DFT results

Formula, Case, Functional, Remark, ²⁷Al nuclear quadrupole coupling constant (NQCC) [MHz], Spin density integrated over the atom's Voronoi cell [electrons]
corundum (aluminium oxide), "(Oᵢ–Cl_O) defect complex, charge 0, spin 1/2, about C1 symmetry, nucleus: Al with 4 O at 1.77 to 1.85 Å and 1 Cl at 2.28 Å, 2.93 Å from the atom with the most spin", r2SCAN on HSE06 geometries, this charge is never the stable one, 14.1, -0.003
w-aluminum nitride, "(Nᵢ–Y_Al) defect complex, charge +2, spin 1/2, about C1 symmetry, nucleus: Al with 5 N at 1.86 to 2.14 Å and 2 Al at 2.61 to 2.62 Å, 1.88 Å from the atom with the most spin", DD-PBE0 on HSE06 geometries, -, 11.7, 0.011